DFT results

[SOGGA] Ba2ZnAgN in P4/mmm: V/N = 24.6 Å^3/atom